Simulation summary

KYIn2Cl6 (space group R3, no. 146) / DFT (LDA) / computed direct band gap 3.744 eV
ThSnS3 (space group P2_1/m, no. 11) / DD-RSH-CAM / computed direct band gap 1.618 eV